DFT results

We ran HISS on hydrogen interstitial near the heterointerface of an amorphous Y₂O₃ film on amorphous SiO₂ (3.8 Å from interface 1 in a-Y₂O₃, bonded to 1 O for q = +2 and to 3 Y for q = -1) (remark: one site in one model; a metastable level in HSE06; includes a wider rearrangement of the stack; the H stays a proton, with its electrons on the stack's own atoms; not converged with the cell's size; its depth differs with its charge; the same calculation in HSE06 missed its lab check) and found that its transition level above valence band of amorphous Y2O3 (0/-1) is 2.75 eV.